Simulation summary

| crystal | space group | system | theory | surface energy σ [J m-2] |
|---|---|---|---|---|
| GeO2 | Pnma, orthorhombic | (011) surface plane | r²SCAN | 0.56 |